Calculated properties

According to PBE, Hf2LaKO6 in #38 has an orientationally averaged effective hole mass (harmonic average) of 1.348 m0.
According to LDA, ZnCd2SSe2 in #119 has an orientationally averaged effective hole mass (harmonic average) of 0.147 m0.